First-principles data

1. an O vacancy near the interface of HfO2 on GaN(0001), 3.3 Å into the amorphous HfO2 from interface 1, the Ga face, (0001), of GaN against HfO2, at a site bonded to 4 Hf: DFT (r2SCAN) (remark: one site in one model; one charge is only metastable; the glass itself may hold the carrier; not converged with the cell's size; the same calculation in HSE06 missed its lab check) transition level above valence band of GaN (0/-1) 3.30 eV, transition level above valence band of GaN (-1/-2) 2.90 eV
2. interstitial B at the coincidence interface of Si-terminated NiSi2(111) with O-terminated α-quartz SiO2(0001), 1 solute per 0.88 nm², 7:4 surface unit cell match, twist angle 19.1°, SiO2 strain 2.4% and 2.4%: DFT-PBEsol (remark: the same calculation in r2SCAN missed its lab check; an idealized interface, with no sites tried inside the SiO2; the partner has distorted; may depend strongly on the coverage; the conductor would break within itself first; the bare oxygen-rich face may have a lower form) Rice-Wang change in the work of separation per solute atom (negative if embrittling) (solute on the NiSi2 fracture surface) -0.42 eV
3. (001)-oriented monoclinic HfO2 on amorphous SiO2, Hf atom (bonded to 4 O at 1.94 to 2.23 Å and 1 Hf at 3.23 Å; 1.7 Å from the defect's centre; 1.0 Å into the monoclinic HfO2 from the interface) at an O vacancy (charge 0; 0.8 Å into the monoclinic HfO2 from the interface) in a stack: PBEsol ΔSCF on HSE06 geometries (remark: atoms' shifts narrowly missed their lab check; one small model of the interface; the frozen core made Hf's shifts 21% too large in test molecules) core-level Hf 4f binding-energy shift (relative to the mean line inside the monoclinic HfO2 without the defect) -0.54 eV, initial-state part of the Hf 4f shift (relative to the mean line inside the monoclinic HfO2 without the defect) -0.38 eV, final-state (screening) part of the Hf 4f shift (relative to the mean line inside the monoclinic HfO2 without the defect) -0.16 eV
4. diamond cubic Si [Fd-3m], Pt on Si's site next to Sb on Si's site, charge 0, spin 1/2, about Cs symmetry, nucleus: Si with 3 Si at 2.33 to 2.35 Å and 1 Sb at 2.53 Å, 4.07 Å from the atom with the most spin: hybrid DFT (HSE06) (remark: the isotropic part lacks core polarization) principal ²⁹Si hyperfine value (smallest in size) -10.7 MHz, principal ²⁹Si hyperfine value (middle in size) -11.1 MHz, principal ²⁹Si hyperfine value (largest in size) -23.2 MHz
5. monoclinic HfO2 [P21/c], W on Hf's site next to Y on Hf's site, charge -1, spin 1, about C1 symmetry, nucleus: W with 7 O at 1.99 to 2.19 Å, part of the defect and with the most spin: DD-PBE0 on HSE06 geometries (remark: transition-metal guests' couplings missed their lab check; the orbital term is left out, and may be large; the isotropic part lacks core polarization) axial ¹⁸³W hyperfine coupling b (A∥ = a + 2b) 10.1 MHz
6. otherwise H-passivated Ge(001)-2×1 surface, reaction Br* + H* → HBr(g) (recombinative desorption) at facing atoms of two dimer rows (Ge-Br and Sn-H), lateral cell area of 2.56 nm²: RPBE//r2SCAN+rVV10 (remark: not checked against measurements; a state with two lone dangling bonds may have a lower, spin-polarized form) reaction energy (to the separated products) 1.73 eV
7. hydroxylated (101) face of α-cristobalite SiO2 with 4.9 OH nm⁻² present as single silanols, band of the Si-O stretch of OH bonded to Si (mixed with the bend of OH bonded to Si; motion of the slab's own bonds; one mode per cell) at the reacting site before the step O-Hf(OMe)3* → O-HfH(OMe)2* + H2C=O (earlier: Hf(OMe)4 monomer binds at O-H and loses OMe as MeOH), A_cell = 1.6 nm²: r2SCAN+rVV10 (remark: such values missed their lab check in r2SCAN+rVV10) harmonic wavenumber 999 cm-1
8. rutile GeO2, Si-As pair (Si_{Ge}–As_{Ge}), charge 0, spin 1/2, about C2v symmetry, nucleus: O with 3 Ge at 1.88 to 1.90 Å, 4.34 Å from the atom with the most spin, mean of 2 alike: r2SCAN on HSE06 geometries (remark: this charge is never the stable one; in a test radical the isotropic part was over 25% off the all-electron value) isotropic ¹⁷O hyperfine coupling a -22.5 MHz, axial ¹⁷O hyperfine coupling b (A∥ = a + 2b) -1.28 MHz
9. (110) surface of molybdenum, initially bare, with 1.2 fluorine atoms added per square nanometer, recoil ejection of Mo from the surface, 0 K, 0.84 nm² cell, one trajectory: Mo kicked outward along the normal with 8.21 eV, 10 Mo-Mo and 1 Mo-F bonds to the surface, 1.48 Å below the topmost atom: r2SCAN molecular dynamics greatest force pulling the Mo back 3.90 eV/Å, rise of the Mo at the greatest force 0.75 Å, angle of its flight from the normal (as the Mo comes clear) 36 degrees, kinetic energy of its lateral motion (as the Mo comes clear) 0.19 eV, kinetic energy of the slab (as the Mo comes clear) 0.48 eV, largest displacement in the slab (as the Mo comes clear) 0.22 Å
10. adsorbate-free Ir (111) facet, C atom (bonded to 2 H and 2 C; one of 2 alike) of intact adsorbed (1,3-cyclohexadiene)(methylcyclopentadienyl)iridium, adsorbed at a surface density of 0.98 × 10¹⁴ per cm²: RPBE ΔSCF on r2SCAN+rVV10 geometries (remark: not checked against measurements; partly dissociated, with a bond stretched by over 18%; the hole is probably overscreened in this small cell; a charge-transfer final state, so the main line may lie higher) core-level C 1s binding-energy shift (relative to C bonded to 2 H and 2 C in gaseous Ir(MeCp)(chd), after adding the adsorbate-free surface's work function) 0.44 eV
11. 4H-SiC [P63mc], Ag on Si's site, 4H polytype, charge -1, spin 1, on the hexagonal site of Si, about C3v symmetry: PBEsol on HSE06 geometries net spin on all the Ag atoms 0.34 electrons, net spin on all the C atoms 1.46 electrons, net spin on all the Si atoms 0.20 electrons
12. hexagonal La2O3 [P-3m1], Si on La's site next to interstitial H, charge +1, spin 1/2, about C1 symmetry, nucleus: La with 7 O at 2.33 to 2.80 Å and 1 H at 2.79 Å, with the most spin: hybrid DFT (HSE06) (remark: this charge is never the stable one; probably depends on the cell's size) net spin on the atom (in its Voronoi cell) 0.146 electrons, net s spin on the atom (in its PAW sphere) 0.002 electrons, net p spin on the atom (in its PAW sphere) 0.007 electrons, net d spin on the atom (in its PAW sphere) 0.053 electrons, net f spin on the atom (in its PAW sphere) 0.012 electrons
13. Cu(100) (clean surface), ordered monolayer of the alcohol C8H18O (R-OH → RO* + ½ H2, R = octyl), 4.51 molecules/nm², 2 per cell: optB88-vdW on rev-vdW-DF2 geometries (remark: not checked against measurements; noisy by about 0.05 eV) work function of the uncoated surface 4.83 eV
14. the reaction Al(CH3)Cl2* → AlCl2* + CH3* on Al-terminated NiAl(100): harmonic transition-state theory on optB88-vdW//rev-vdW-DF2 (remark: the same calculation in rev-vdW-DF2 missed its lab check on barriers) log10 of the forward rate constant in s⁻¹ (200 °C) 5.7, log10 of the forward rate constant in s⁻¹ (300 °C) 6.9, log10 of the forward rate constant in s⁻¹ (400 °C) 7.7, log10 of the backward rate constant in s⁻¹ (300 °C, per site at unit coverages) 7.5, log10 of the reaction probability per collision from the gas (300 °C) 0.0
15. the reaction SiHI2* → SiHI* + I* on Si/Ti-terminated Ti5Si3(0001): rev-vdW-DF2 (remark: the program warned about an electronic state; further bonds break past the saddle) Si-I distance in the transition state (breaking bond) 3.03 Å, magnitude of the transition state's imaginary frequency (rigid slab) 13 cm-1, net Bader charge on the adsorbate in the transition state -0.87 e, zero-point correction to the forward barrier -0.03 eV
16. amorphous In-Ga oxide (In:Ga = 1:1), O atom (bonded to 2 In and 1 Ga; 3.17 Å from the defect) at an O vacancy with one H 2.1 Å away (charge -1; as H on metal; the missing O was bonded to 1 In and 2 Ga; the metals nearest to the vacant site are Ga at 1.4 Å, In at 1.7 Å, Ga at 2.5 Å, Ga at 3.4 Å and Ga at 3.4 Å): LAK on r2SCAN geometries (remark: such values missed their lab check; a learned potential made the glass; the structure isn't a minimum in HSE06; metals trap two of the electrons, and in HSE06 such forms are almost never as stable as charge +1) quadrupole coupling C_Q of ¹⁷O 4.75 MHz